Calculated properties

We ran DFT-r2SCAN on an O atom (bonded to 3 Ga; 3.67 Å from the defect) at an O vacancy holding one H (charge -1; as H on metal; the missing O was bonded to 1 In, 2 Ga and 1 Zn; nearest metals Ga at 1.8 Å, Ga at 2.1 Å, In at 2.3 Å, Zn at 2.4 Å and In at 3.7 Å) in glassy InGaZnO$_4$ (remark: not checked against measurements; a learned potential made the glass; metals trap two of the electrons, and in HSE06 such forms are almost never as stable as charge +1; without the cell's charged background, about 0.2 eV higher per unit of positive charge; with the core hole its sign may differ) and found that its O 1s binding energy shift in the initial-state approximation, relative to the O mean in the pristine film is 0.38 eV and its ΔE$_B$(O 1s, initial state) with respect to the same site in the defect-free cell is -0.08 eV.